Computed values

formula; case; method; remark; result
amorphous TiO2 with 4.1 OH per nm²; "reaction MoCl5 → MoCl4* + Cl* at a full inhibitor layer of butanethiol (bound by BuSH + OH* → C4H9S* + H2O; 2.7 per nm²), less one molecule per cell,, 1.46 nm² cell"; r2SCAN+rVV10; "not checked against measurements; from a constrained structure, not a true saddle; one patch of a glass that a learned potential made; the top may be a constrained point on the way into the layer"; "apparent activation energy relative to the separated reactants -0.56 eV; ETS(inhibited) − ETS(uninhibited), each at its best site 0.85 eV"
bare (111) face of copper; "reaction HfCp(NMe2)3 → Hf(C5H5)(NMe2)2* + NMe2* (HfCp(NMe2)3 = (cyclopentadienyl)tris(dimethylamido)hafnium) at a full inhibitor layer of benzenethiol (bound by PhSH → C6H5S* + ½ H2; 5.4 per nm²), less one molecule per cell,, surface cell area 1.48 nm²"; rev-vdW-DF2//r2SCAN+rVV10; "not checked against measurements; a surface atom is drawn up, over an unknown barrier; from a constrained structure, not a true saddle; the inhibitors move aside, over an unknown barrier"; "apparent activation energy relative to the separated reactants 3.05 eV; reaction barrier from the adsorbed state 3.63 eV; ETS(inhibited) − ETS(uninhibited), each at its best site 3.24 eV"
amorphous Al2O3 with 7.2 OH per nm²; "reaction [C4H4N]* + MoCl5 → Cl* + [C4H4N]MoCl4 at a full inhibitor layer of pyrrole (bound by pyrrole + OH* → C4H4N* + H2O; 2.7 per nm²), less one molecule per cell,, 1.11 nm² cell"; r2SCAN+rVV10; "not checked against measurements; from a constrained structure, not a true saddle; one patch of a glass that a learned potential made; the slab has a lower form"; "apparent activation energy relative to the separated reactants -0.99 eV; reaction barrier from the adsorbed state 0.80 eV"
hydroxylated α-quartz SiO2(0001) (9.7 geminal silanols/nm²); "etch step (*O)SiCl3 + HCl(g) + H2O(g) → *OH + H2O(g) + SiCl4(g) (HCl breaking the last Si-O back bond, with H2O as the proton's relay; once the site has reacted with 1 HCl), cell area 1.44 nm²"; RPBE//r2SCAN+rVV10; r2SCAN+rVV10 missed its lab check on barriers; "ETS (relative to separated reactants) 1.18 eV; energy barrier for the reverse reaction, starting from an intermediate 2.62 eV; overall energy barrier (largest increase from any state to a subsequent one, including desorption) 1.60 eV"
amorphous Si3N4 with 4.3 NH2 and 4.3 NH per nm²; "reaction RuO4 → RuO4* (in which the surface's Si-N bond parts) at a full inhibitor layer of octylphosphonic acid (bound by OctPO3H2 + NH2* → PC8H18O3* + NH3; 4.3 per nm²), 1.16 nm² cell"; HSE06-D3(BJ)//r2SCAN+rVV10; "not checked against measurements; from a constrained structure, not a true saddle; its edge-sharing tetrahedra may be unusually reactive; one patch of a glass that a learned potential made; the slab has a lower form"; "apparent activation energy relative to the separated reactants 4.76 eV; reaction barrier from the adsorbed state 5.15 eV; ETS(inhibited) − ETS(uninhibited), each at its best site 4.21 eV"
bare (0001) face of ruthenium; "reaction MoO2Cl2 → MoOCl2* + O* at a full inhibitor layer of acetic acid (bound by AcOH → C2H3O2* + ½ H2; 7.6 per nm²), surface cell area 1.57 nm²"; optB88-vdW//r2SCAN+rVV10; "not checked against measurements; the inhibitors move aside, over an unknown barrier"; "apparent activation energy relative to the separated reactants 1.89 eV; ETS(inhibited) − ETS(uninhibited), each at its best site 4.36 eV; reaction energy from the separated reactants to the adsorbed products 1.32 eV"
bare (110) face of tungsten; "reaction Hf(NMe2)4 → C8H23HfN4* + H* (by C-H scission; Hf(NMe2)4 = tetrakis(dimethylamido)hafnium) at a full inhibitor layer of trichloro(propyl)silane (bound by Si(nPr)Cl3 → SiC3H7* + 3 Cl*; 1.3 per nm²), surface cell area 1.48 nm²"; r2SCAN+rVV10; "not checked against measurements; the inhibitors move aside, over an unknown barrier"; "apparent activation energy relative to the separated reactants -0.49 eV; reaction barrier from the adsorbed state 1.07 eV; ETS(inhibited) − ETS(uninhibited), each at its best site 3.13 eV; reaction energy from the separated reactants to the adsorbed products -0.99 eV"
clean TiN(100) surface; "reaction [C2H2N3]* + MoO2Cl2 → Cl* + [C2H2N3]MoO2Cl* at a full inhibitor layer of 1,2,4-triazole (bound by triazole → C2H2N3* + ½ H2; 5.6 per nm²), surface cell area 1.78 nm²"; rev-vdW-DF2//r2SCAN+rVV10; "not checked against measurements; from a constrained structure, not a true saddle"; apparent activation energy relative to the separated reactants 3.84 eV
amorphous InGaZnO4 with 6.9 OH per nm²; "reaction O-H* + HfCl4 → O-HfCl3* + HCl at a full inhibitor layer of (dimethylamino)trimethylsilane (bound by SiMe3(NMe2) + H* → SiC3H9* + C2H7N; 3.4 per nm²), less one molecule per cell,, 1.16 nm² cell"; optB88-vdW//r2SCAN+rVV10; "not checked against measurements; from a constrained structure, not a true saddle; one patch of a glass that a learned potential made; the slab has a lower form; the top may be a constrained point on the way into the layer"; "apparent activation energy relative to the separated reactants -0.33 eV; ETS(inhibited) − ETS(uninhibited), each at its best site 1.34 eV"
amorphous WO3 with 4.1 OH per nm² (a model of tungsten's native oxide); "reaction O-[C3H9Si]* + HfCl4 → O-HfCl3* + [C3H9Si]Cl at a full inhibitor layer of (dimethylamino)trimethylsilane (bound by SiMe3(NMe2) + H* → SiC3H9* + C2H7N; 2.7 per nm²), 1.46 nm² cell"; r2SCAN+rVV10; "not checked against measurements; from a constrained structure, not a true saddle; one patch of a glass that a learned potential made"; "apparent activation energy relative to the separated reactants 1.62 eV; reaction barrier from the adsorbed state 2.03 eV"
organosilicate glass (SiCOH) with one methyl group to three Si (modelled as Si30C10O55H30); reaction Si-O + H2 → Si-H + H-O of one molecule with one Si-O bond, lowest found in a search over such bonds; rev-vdW-DF2 on r2SCAN+rVV10 geometries; "barely checked against measurements; the glass is a bond-switching model; probably about 0.2 eV too low, to judge by coupled cluster on molecules"; TS energy (relative to the isolated molecule and bare glass) 2.08 eV
amorphous HfO2 with 6.7×10¹⁴ OH/cm²; "reaction O-[C3H9Si]* + HfI4 → O-HfI3* + [C3H9Si]I at a full inhibitor layer of (dimethylamino)trimethylsilane (bound by SiMe3(NMe2) + H* → SiC3H9* + C2H7N; 2.5 per nm²), surface cell area 1.19 nm²"; ωB97M-V//r2SCAN+rVV10; "not checked against measurements; from a constrained structure, not a true saddle; one patch of a glass that a learned potential made"; "apparent activation energy relative to the separated reactants -0.55 eV; reaction barrier from the adsorbed state 0.91 eV"
bare (110) face of molybdenum; "reaction GaCl3 → GaCl2* + Cl* at a full inhibitor layer of aniline (bound by aniline → C6H6N* + ½ H2; 2.6 per nm²), less one molecule per cell,, surface cell area 1.54 nm²"; rev-vdW-DF2//r2SCAN+rVV10; "not checked against measurements; the top may be a constrained point on the way into the layer"; apparent activation energy relative to the separated reactants -0.32 eV
a-SiCN:H with 39 at.% H (modeled as Si36N22C28H54); reaction Si-CH3 + CH3OH → Si-OCH3 + CH4 of one molecule with one Si-CH3 bond, at one 1.86 Å Si–C bond selected for a low-energy product, attacked Si coordinated by 1 H, 2 N and 1 C, leaving C by 3 H and 1 Si at 105°, 107° and 120° to that bond; PBE0-D3(BJ) on r2SCAN+rVV10 geometries; "barely checked against measurements; the glass is a bond-switching model; probably about 0.2 eV too low, to judge by coupled cluster on molecules"; "TS energy (relative to the isolated molecule and bare glass) 2.14 eV; transition-state energy above the molecule's lowest state beside the bond 2.54 eV"